Calculated properties

crystal	symmetry	case	method	remark	maximum zone-center phonon frequency (no LO-TO splitting) [cm-1]
Cd6SeS3Te2	C2	+2.4% shear deformation between [100] and [010]	r2SCAN meta-GGA	without LO-TO splitting	266
AlPt	Pm-3m	in the unit cell of PtCu	PET-OMat-S (machine-learned potential)	without LO-TO splitting	259
Sn5SSe2Te2	R3m	-	PET-OMAD-S (machine-learned potential)	without LO-TO splitting	188
RhPt3	Pm-3m	at 2 GPa	DFT (PBEsol)	without LO-TO splitting	215
BiLaLi2Te4	P2/m	-	DFT (PBEsol)	without LO-TO splitting	222
In2AlP2As	I-4m2	-0.8% biaxial strain in the (001) plane	r2SCAN meta-GGA	without LO-TO splitting	406
BaGeF6	R-3	-	DFT (PBEsol)	without LO-TO splitting	595
Ba4Zr3O10	I4/mmm	-	DFT (PBEsol)	without LO-TO splitting	698
Zn3Cd3Se5Te	P3m1	-	Stillinger-Weber (force field)	without LO-TO splitting	317
Al4CdP4Te	R3m	-	DFT (PBEsol)	without LO-TO splitting	442
Ga2Cu2STe3	C2	+1.8% shear deformation between [100] and [010]	DFT (PBEsol)	without LO-TO splitting	307
PdNa2S2	Cmc21	-	DFT (PBEsol)	without LO-TO splitting	331